{"formula": "a-InGaZnO (In:Ga:Zn = 1:1:4)", "case": "Zn atom (with a share of the trapped electrons; neighbours O at 1.99, 1.99 and 2.01 Å; nearest metal Zn at 2.64 Å; 1.71 Å from the defect) at an O vacancy (charge 0; the missing O was bonded to 4 Zn; nearest metals Zn at 1.7 Å, Zn at 1.8 Å, Zn at 2.0 Å, Zn at 2.1 Å and Zn at 2.8 Å)", "xc": "LAK ΔSCF on r²SCAN geometries", "remark": "not checked against measurements; a learned potential made the glass", "Zn 2p binding energy relative to the average for zinc in the defect-free film [eV]": -0.12}
{"formula": "a-HfF₄", "case": "reaction Hf* + 4 F* + 4 SiI4(g) → Hf vacancy + HfI4(g) + 4 SiFI3(g) at a top Hf atom (originally bonded to 6 F), 1.39 nm² cell", "xc": "RPBE//r²SCAN+rVV10", "remark": "r2SCAN+rVV10 missed its lab check on which materials etch; one site of one small amorphous model", "net reaction energy per atom removed [eV]": 0.26}
{"formula": "second transition state in the aqueous cleavage of the Sb-O bond of Sb(OH)2-OSb(OH)2 (a cluster model of the native oxide of a III-V compound of Sb) by OH⁻", "case": "3 further explicit waters, etchant at 1 mol/L, associative path; at this point: Sb-O forms and Sb-O breaks", "xc": "ωB97M-V/SMD//B3LYP-D4", "WBI of the Sb–O bond to the leaving group": 0.03, "IAO atomic charge at the Sb centre [e]": 1.59, "IAO-derived partial atomic charge on the O being displaced [e]": -1.06}
{"formula": "V-doped t-ZrO₂ (P42/nmc) with 12.5% of cation sites substituted and 3.12% of cation sites vacant for charge compensation", "case": "stress-free, one quasi-random Zr27V4O64 cell", "xc": "r²SCAN+rVV10", "remark": "this method missed its lab check; the tetragonal cell is distorted, and is tetragonal only on average", "mean static k value at fixed strain": 30.3, "lowest principal clamped static permittivity ε^S": 21.0, "ε2^S (static, ε1^S ≤ ε2^S ≤ ε3^S, principal values)": 32.7, "highest principal component of the static clamped-strain permittivity": 37.3}
{"formula": "CHCHCHO(a) → CCHCHO(a) + H(a) on the Cu(111) facet", "xc": "rev-vdW-DF2", "remark": "not checked against measurements", "reaction energy for separately adsorbed reactants and products [eV]": 0.35}
{"formula": "the aqueous conversion of [Ni(C4H3O6)(H2O)3]⁻ (octahedral, triplet, ligand bound by 1 alcohol O and 2 carboxyl O, protonated at alcohol O) to [Ni(C4H4O6)(OH)(H2O)2]⁻ (octahedral, triplet, ligand bound by 1 alcohol OH and 2 carboxyl O, protonated at alcohol O and coordinated alcohol O)", "case": "balanced by liquid water; ligand, in any protonation state: L-tartrate", "xc": "LC-ωPBE-D3(BJ)/SMD//B3LYP-D4 with no outer waters", "remark": "not checked against measurements", "standard free energy change ΔG° at 25 °C [kJ mol⁻¹]": 7.8}
{"formula": "gas-phase reaction Si(allyl)F3 → SiF3 + allyl", "xc": "CCSD(T)//PBE0-D3(BJ)", "remark": "not checked against measurements; the program warned about an electronic state", "DH_298 (bond dissociation enthalpy) [kJ mol⁻¹]": 354.7}
{"formula": "amorphous WO3 with 4.1 OH per nm² (a model of tungsten's native oxide)", "case": "reaction Ru(tmm)(CO)3 → Ru(tmm)(CO)2* + CO (Ru(tmm)(CO)3 = tricarbonyl(trimethylenemethane)ruthenium) at a full inhibitor layer of butylphosphonic acid (bound by BuPO3H2 + OH* → PC4H10O3* + H2O; 1.4 per nm²), 1.46 nm² cell", "xc": "r²SCAN+rVV10", "remark": "not checked against measurements; an unconfirmed saddle; one patch of a glass that a learned potential made", "ΔE‡ relative to the separated reactants [eV]": 0.99, "activation barrier from the adsorbed state [eV]": 1.73, "ETS(inhibited) − ETS(uninhibited), each at its best site [eV]": 0.05}
{"formula": "the reaction H2* + Cl* → HCl* + H* on Ru(0001) precovered with 6.9 Cl per nm²", "case": "1.02 nm² cell", "xc": "harmonic transition-state theory on optB88-vdW//rev-vdW-DF2", "remark": "the same calculation in rev-vdW-DF2 missed its lab check on clean surfaces' barriers; an adsorbed state may be short-lived", "log10 kb (s⁻¹ per site, unit coverages) at 300 °C": 4.8}
{"formula": "Ga1 In1 O4 Zn1", "sg": "P2/m", "case": "rhodium-on-gallium substitution (Rh_Ga), with its cations ordered, net spin 1 μB at charge +1 and 2 μB at charge 0", "xc": "DD-r²SCAN", "remark": "such values missed their lab check", "PL FWHM (0 K, electron capture, initial charge +1) [eV]": 0.55, "free-to-bound emission linewidth at 0 K (hole capture in charge state 0) [eV]": 0.48}
{"formula": "association complex formed by Rh(CH₂CHCH₂)(CO)₂ and AlCl₃ in the gas phase before they exchange ligands to yield RhCl(CO)₂ and Al(CH₂CHCH₂)Cl₂", "case": "singlet", "xc": "ωB97X-D3(BJ)", "aluminum–carbon distance for the bond that the reaction forms [Å]": 3.24, "Mayer bond order of the new Al–C bond made by the reaction": 0.00}
{"formula": "Ti(C₆H₆)/C49-TiSi₂(021) (Si-terminated, a < c < b)", "xc": "rev-vdW-DF2", "shortest Ti-Si distance (adsorbate Ti, surface Si) [Å]": 2.50, "d_min(Ti_ads-Ti_surf) [Å]": 2.94, "r_max(Ti–C), adsorbate-internal bonds [Å]": 2.43, "longest carbon-carbon bond length in the adsorbate [Å]": 1.43}
{"formula": "amorphous indium gallium oxide with an atomic In:Ga ratio of 1:1", "case": "O atom (bonded to 3 In and 1 Ga; 3.80 Å from the defect) at interstitial H (charge +1; as a hydroxyl; nearest metals Ga at 2.4 Å, Ga at 2.5 Å, In at 2.5 Å, In at 2.6 Å and Ga at 3.1 Å)", "xc": "r²SCAN", "remark": "not checked against measurements; a learned potential made the glass; without the cell's charged background, about 0.2 eV higher per unit of positive charge; with the core hole its sign may differ", "initial-state ΔBE(O 1s) vs. the O mean in the defect-free film [eV]": 0.36, "initial-state O 1s core-level shift (CLS) from the same atom's binding energy in the pristine structure [eV]": 0.31}
{"formula": "Al1 Ir1", "sg": "Pm3̄m", "case": "suspended 1.47 nm diameter [100]-oriented nanowire, 38 atoms per repeat, as Al19Ir19", "xc": "RPBE on rescaled r²SCAN geometries", "remark": "this method missed its lab check on elements' work functions", "work function [eV]": 4.30}
{"formula": "monoclinic HfO2", "sg": "P21/c", "case": "interstitial Co, net spin 2 μB at charge +3 and 1 μB at charge +2", "xc": "DD-r²SCAN", "remark": "a real capture probably passes through an excited state; the host also self-traps holes; such barriers missed their lab check, and real ones can be far lower", "hole capture barrier Eb (classical, CCD, initial charge state q = +2) [eV]": 0.11, "hole capture barrier from Marcus theory (initial charge state +2) [eV]": 0.10}
{"formula": "reaction Pt(cod)* → Pt* + cod* on Si-terminated PtSi(011) (axes b < a < c)", "case": "cod: 1,5-cyclooctadiene", "xc": "r²SCAN+rVV10//rev-vdW-DF2", "remark": "the same calculation in rev-vdW-DF2 missed its lab check; the saddle has no imaginary mode on a rigid slab", "transition-state energy relative to the adsorbed reactant [eV]": 1.72}